Computed values

r²SCAN+rVV10 shifted to the HSE06 gap gives C4H8ClF2NO2 (P21/c) a RI (long-wavelength limit) of 1.59, a high-frequency dielectric constant ε_∞ of 2.53, a refractive index n (λ = 589 nm) of 1.60, a Δn(λ → ∞) of 0.092, a birefringence (λ = 589 nm) of 0.098 and an Abbe number V_d of 63.